According to PET-MAD-S 1.6 (machine-learned potential), SnGe2Si in #8 (R3m order with 25% unlike pairs) has a total energy with respect to the Cm configuration with 62% unlike-atom pairs of 24.20 meV per atom.